{"compound": "orthorhombic zinc silicon nitride", "system": "sheared by +3% between the [001] and [100] axes", "method": "CHGNet 0.3.0 (machine-learned potential)", "energy relative to the unstrained cell [meV/atom]": 1.921, "shear stress [GPa]": 1.877}
{"compound": "Na2SiMoN4", "space_group": "I-4", "system": "+4.5% biaxial strain in the (001) plane", "method": "GGA-PBEsol", "energy relative to the unstrained cell [meV/atom]": 17.17, "mean in-plane stress, positive in tension [GPa]": 4.348}